Simulation summary

HSE06-D3(BJ)//r2SCAN+rVV10 predicts that the etch step (*N)2(*NH)Si(CF3) + HF(g) + H2O(g) → (*N)2SiF(CF3) + *NH2 + H2O(g) (HF breaking the Si-N back bond (to *NH), with H2O as the proton's relay) on (0001) surface of β-Si3N4 terminated by NH2 (6.0 nm⁻²) and NH (6.0 nm⁻²) (1.50 nm² supercell) (remark: not checked against measurements; a proton is already shared or passed in the adsorbed state) has a total binding energy of the two coadsorbed reactants relative to the free molecules and surface (negative if bound) of -1.34 eV.